[DFT-r2SCAN] monoclinic YEuLiS₃ (space group C2/m, No. 12): volume = 21.9 Å³ per atom
[DFT-r2SCAN] Ag5Zn (space group P-62m): volume = 16.8 Å³ per atom
[r2SCAN+rVV10] monoclinic Sn₂YTl₃Se₆ (space group C2/m, No. 12): volume = 27.9 Å³ per atom
[r2SCAN+rVV10] TlScSeS (space group R3m): volume = 24.3 Å³ per atom